Q: What does a learned potential, on a structure that the potential relaxed and DFT didn't give for Pb6V2S11 [P-3]?
A: The V_MLIP (MLIP-relaxed geometry, not DFT-relaxed) is 27.93 Å^3/atom, the energy of formation ΔE_f from a machine-learned interatomic potential at the geometry optimized with that potential rather than DFT is -0.514 eV per atom and the ML-potential decomposition energy (negative if stable, structure relaxed by the potential and not by DFT) is 115 meV per atom.

Q: What does DFT-r2SCAN give for MnVO3 [R-3]?
A: The D_calc is 4.93 g/cc and the energy above the lowest-energy combination of other phases is -2 meV per atom.

Task: estimate the DFT-r2SCAN result for K2PtZn [P-3m1].
Answer: D_calc 4.37 g/cc, energy above the lowest-energy combination of other phases 145 meV per atom, cohesive energy E_c 2.38 eV per atom and density of states at the Fermi level 0.32 per eV per atom

Task: estimate the a fit to the RPA's screening (on r2SCAN's bands) result for ClFYb [P4/nmm].
Answer: range-separation parameter of the model dielectric function 1.42 Å⁻¹

Task: estimate the DFT-r2SCAN result for AlN2Ta [P6_3/mmc].
Answer: D_calc 10.41 g/cc and cohesive energy E_c 6.66 eV per atom

Task: estimate the RPBE result for F2IKPb [I4mm] (compare: structure).
Answer: bandgap computed using the RPBE functional 2.51 eV

Q: What does DFT-PBE give for Br3CsTi [P6_3/mmc]?
A: The D_calc is 4.13 g/cc, the energy above the lowest-energy combination of other phases is 20 meV per atom and the cohesive energy E_c is 3.44 eV per atom.

Q: What does DFT-HSE06 give for RbK2As7 [Cc]?
A: The calculated bandgap is 2.3 eV.

Task: estimate the r2SCAN+D4 result for β-Br4Si.
Answer: net spin moment 0.0 μ_B/atom

Task: estimate the DFT-PBE result for Hf2MnRh [Fm-3m].
Answer: enthalpy of formation -0.5 eV per atom

Q: What does DFT-r2SCAN give for O12Si3SnZr2 [I4_1/amd]?
A: The net spin moment is 0.0 μ_B/atom.

Q: What does DFT-r2SCAN give for LuNi2SnY [Pmmn]?
A: The average volume per atom is 19 Å^3/atom.

Task: estimate the r2SCAN+rVV10 result for Hg3As2O6 [P-31m].
Answer: net spin moment 0.0 μ_B/atom

Task: estimate the DFT-r2SCAN result for AgCl2Cs [Cmme].
Answer: enthalpy of formation -1.4 eV per atom

Q: What does DFT-r2SCAN give for Mo2Si3Zr3 [P6_3/mcm]?
A: The average volume per atom is 17 Å^3/atom.

Task: estimate the DFT-r2SCAN result for Ca2IrSi2 [Immm].
Answer: net spin moment 0.0 μ_B/atom